DFT results

c-Si, complex formed by substitutional palladium and hydrogen at an interstitial site (Pd_Si–H_i), charge 0, spin 1/2, about C1 symmetry, nucleus: Si with 3 Si at 2.33 to 2.37 Å, 1 Pd at 2.41 Å and 1 H at 2.57 Å, with the most spin by hybrid DFT (HSE06) (remark: the isotropic part lacks core polarization) -> isotropic ²⁹Si hyperfine parameter A_iso -153 MHz, anisotropic ²⁹Si hyperfine constant b (A∥ = a + 2b) -30.0 MHz